When HfRhCo4 (space group F-43m) is calculated with MACE-MPA-0 (machine-learned potential), the lowest q = 0 optical phonon frequency ν_opt (minus sign if imaginary) is 95.85 cm-1.